Computed values

[MACE-MPA-0 (machine-learned potential)] AlNi₆Ta [P4/mmm, No. 123] (remark: without LO-TO splitting): highest zone-center phonon frequency = 296 cm-1
[r2SCAN meta-GGA] CuLiNaPS₄ [I-4, No. 82], -0.8% isotropic strain within the (001) plane: lowest optical phonon at the zone centre (negative if imaginary) = 72.70 cm⁻¹, mean electronic relative permittivity = 5.051, long-wavelength refractive index (mean over directions) = 2.247, birefringence (extraordinary less ordinary index) = 0.029
[PBEsol+D3(BJ)] Hg₃MgS₂Te₂ [R3m, No. 160], -1% isotropic strain within the (0001) plane: volume = 28 Å³/atom
[vdW-DF-cx] Ge₅Sn₃ [P-43m, No. 215]: formation energy = 0.0 eV/atom
[rVV10] Cu₂C₄N₂H₄IBr [P1, No. 1] (remark: doubtful): hole mass (harmonic mean over directions) = 1.132 m_e
[AK13] O₄PbZr [I-4m2, No. 119]: mean electronic relative permittivity = 4.857, long-wavelength refractive index (mean over directions) = 2.204
[PET-OMat-S (machine-learned potential)] Mg₂SSe₄Zn₃ [R3m, No. 160], -0.8% isotropic strain within the (10-10) plane: lowest optical phonon at the zone centre (negative if imaginary) = 35.01 cm⁻¹
[r2SCAN+SOC] Cl₃H₄NPb [R3, No. 146]: calculated band gap = 2.1 eV
[r2SCAN meta-GGA] Mg2PbZnSe4 [I-42m], on the lattice of Mg2HgZnSe4: lowest optical phonon at the zone centre (negative if imaginary) = 29.15 cm⁻¹
[MS-B86bl] Br₄I₂K₂Th [C2/m, No. 12] (remark: doubtful: it includes the strain energy of another functional's geometry): energy of mixing from K2ThI6 and K2ThBr6 in the P-31m structure = -2.914 meV/atom
[r2SCAN+D3(BJ)] MoRu₂Si₃Zr₃ [Amm2, No. 38]: volume = 16 Å³/atom
[optB88-vdW] La₆SSb₃Se₂ [C2/m, No. 12]: calculated band gap = 0.0 eV
[DFT (PBEsol)] Mg₃Sb₂ [P-3m1, No. 164], under uniaxial strain of +0.5% in the [0001] direction (remark: without LO-TO splitting): highest zone-center phonon frequency = 245 cm-1
[DFT (PBEsol)] Au₃Se₄Ta [P-43m, No. 215]: calculated smallest direct gap = 0.821 eV
[MACE-MPA-0 (machine-learned potential)] As₃Ga₇P₃Sb [R3m, No. 160]: volume = 23 Å³/atom
[r2SCAN meta-GGA] CsLiTe₂Zn [P3m1, No. 156]: density = 4.664 g/cm³, mean distance to the nearest neighbour = 2.900 Å, lattice constant a = 4.569 Å, lattice constant c = 9.066 Å, mean distance from the Cs site to its 9 nearest neighbours = 3.966 Å